Simulation summary

HfNi6Al (space group P-6m2) was studied in DFT (PBEsol), where its lowest zone-centre optic mode frequency (negative when imaginary) equals 102.4 cm^-1, its phonon-limited in-plane resistivity ρab at 300 K equals 37.34 μΩ cm, its ρc (phonon-limited, 300 K) equals 17.56 μΩ cm, its electron-phonon mass enhancement parameter λ equals 0.186 and its electronic MFP λe (T = 300 K) equals 9.956 nm.

Within PET-MAD-S 1.6 (machine-learned potential), Cd2Zn3Al (space group #166) is found to have a lowest zone-centre optic mode frequency (negative when imaginary) of 45.64 cm^-1.

PbGe3O8 (space group P2/m) was studied in PET-MAD-S 1.6 (machine-learned potential), where its lowest zone-centre optic mode frequency (negative when imaginary) equals 107.5 cm^-1, its isotropic average of the lattice thermal conductivity tensor at 300 K equals 14.51 W/(m K) and its mean κ_lat of the monoisotopic crystal at T = 300 K equals 14.71 W/(m K).

β-TaNO (space group P21/c) was studied in DFT (r2SCAN), where its lowest zone-centre optic mode frequency (negative when imaginary) equals 129.7 cm^-1, its isotropic average of the lattice thermal conductivity tensor at 300 K equals 24.80 W/(m K) and its mean κ_lat of the monoisotopic crystal at T = 300 K equals 24.82 W/(m K).

Within PET-OMat-S (machine-learned potential), TaV2SiC4 (space group #156) (under biaxial strain of +2% in the (10-10) plane) is found to have a lowest zone-centre optic mode frequency (negative when imaginary) of 60.71 cm^-1.

ordered KNa0.5Li0.5Te0.5Se0.5 (space group #24) was studied in DFT (r2SCAN), where its lowest zone-centre optic mode frequency (negative when imaginary) equals 54.82 cm^-1.

cubic perovskite SrFeO3 (space group Pm-3m) was studied in rVV10+U, where its lowest zone-centre optic mode frequency (negative when imaginary) equals 152.1 cm^-1.

Within rVV10, ZnSnS3 (space group #148) is found to have a lowest zone-centre optic mode frequency (negative when imaginary) of 61.66 cm^-1.

Rb3BiSe4 (space group I-43m) was studied in BEEF-vdW, where its lowest zone-centre optic mode frequency (negative when imaginary) equals 39.04 cm^-1.

Within hybrid DFT (HSE06), Ag2InSnSb2 (space group #160) (ε_[0001] = -2.25%, uniaxial) is found to have a lowest zone-centre optic mode frequency (negative when imaginary) of 31.92 cm^-1.

ordered Ga0.4Al0.6As (space group #8) (P = 2 GPa) was studied in DFT (PBEsol), where its lowest zone-centre optic mode frequency (negative when imaginary) equals 67.33 cm^-1, its average ε∞ equals 10.71 and its static refractive index n(0) averaged over directions equals 3.272.

AgAl5 (space group Pmmm) was studied in EAM (force field), where its lowest zone-centre optic mode frequency (negative when imaginary) equals 68.57 cm^-1.

Within DFT (r2SCAN), FrBa2F5 (space group #139) (keeping the FrPb2F5 lattice) is found to have a lowest zone-centre optic mode frequency (negative when imaginary) of -80.35 cm^-1, an average ε∞ of 2.534, a static refractive index n(0) averaged over directions of 1.592 and a birefringence Δn (ne − no) of -0.021.

Within PET-OMat-S+D3(BJ) (machine-learned potential), Cu2SiS2Te (space group Imm2) is found to have a lowest zone-centre optic mode frequency (negative when imaginary) of 62.18 cm^-1.

Within DFT (r2SCAN), MnPd7 (space group #225) (remark: not the ground state) is found to have a lowest zone-centre optic mode frequency (negative when imaginary) of 90.76 cm^-1.

Within PET-MAD-S 1.6+D3(BJ) (machine-learned potential), SrBi2O4 (space group #12) (ε_[001] = +2%, uniaxial) is found to have a lowest zone-centre optic mode frequency (negative when imaginary) of 38.17 cm^-1.

gadolinium niobate (space group #141) was studied in DFT (r2SCAN), where its lowest zone-centre optic mode frequency (negative when imaginary) equals 83.42 cm^-1.

Within HISS, CdIr2Sn2 (space group #164) (under biaxial strain of +3% in the (0001) plane) is found to have a lowest zone-centre optic mode frequency (negative when imaginary) of 68.26 cm^-1.

Within hybrid DFT (HSE06), Ni3In2Sn (space group P6/mmm) is found to have a lowest zone-centre optic mode frequency (negative when imaginary) of 86.23 cm^-1.

Within hybrid DFT (HSE06), PdAuIn4 (space group #123) is found to have a lowest zone-centre optic mode frequency (negative when imaginary) of 69.05 cm^-1.

LaFe2SiP (space group #107) was studied in DFT (r2SCAN), where its lowest zone-centre optic mode frequency (negative when imaginary) equals 141.7 cm^-1.

ordered Ge0.125Si0.875 (space group #146) was studied in DFT (r2SCAN) (remark: metallic, and in good metals electrons carry most of the heat; the lattice part leaves out scattering by electrons, so may be too high), where its lowest zone-centre optic mode frequency (negative when imaginary) equals 141.0 cm^-1, its isotropic average of the lattice thermal conductivity tensor at 300 K equals 21.81 W/(m K), its κL perpendicular to c at 300 K equals 21.22 W/(m K), its lattice contribution to the c-axis thermal conductivity at 300 K equals 23.00 W/(m K) and its mean κ_lat of the monoisotopic crystal at T = 300 K equals 23.18 W/(m K).

Within MACE-MPA-0 (machine-learned potential), IrSb (space group P63/mmc) (+3.6% uniaxial strain along [1-100]) is found to have a lowest zone-centre optic mode frequency (negative when imaginary) of 65.28 cm^-1.

Within DFT (PBEsol), BaIrNiAu (space group #160) is found to have a lowest zone-centre optic mode frequency (negative when imaginary) of 45.34 cm^-1, a phonon-limited in-plane resistivity ρab at 300 K of 15.75 μΩ cm, a ρc (phonon-limited, 300 K) of 80.48 μΩ cm, an electron-phonon mass enhancement parameter λ of 0.487 and an electronic MFP λe (T = 300 K) of 16.20 nm.